Task: estimate the a fit to the RPA's screening (on r2SCAN's bands) result for YSbO4 [P21/c].
Answer: range-separation parameter μ 1.43 Å⁻¹

Q: What does r2SCAN meta-GGA give for Cs2NiCl5 (cesium nickel chloride) [P4/mmm]?
A: The cutoff MFP giving half of the total lattice thermal conductivity at 300 K by the BTE with the r2SCAN meta-GGA is 5.9 nm and the r2SCAN BTE 4ph share of heat-carrying phonon scattering at T = 300 K is 12.6 %.

Task: estimate the r2SCAN's bands with HSE06's correction to the gap (without spin-orbit coupling) result for TaRhSn [F-43m] (temperature: 600, carriers: holes, doping: 19).
Answer: calculated band gap of the band structure used 1.62 eV

Task: estimate the HSE06 hybrid DFT result for La3MnFeS7 [P63].
Answer: calculated min. direct gap 2.33 eV